According to optB88-vdW//r2SCAN+rVV10, MoCl5 adsorbed on a full inhibitor layer of 3-hexyne (bound by hexyne → C6H9* + ½ H2; 3.4 per nm²), less one molecule per cell, on clean (0001) surface of cobalt (surface cell area 1.47 nm²) (remark: not checked against measurements) has a molecular adsorption energy (negative if bound) of -2.42 eV.